{"formula": "1T-VSe₂", "case": "ε_biax = -0.8% in the (0001) plane", "xc": "DFT-LDA", "magnetic moment per atom [μB per atom]": 0.00}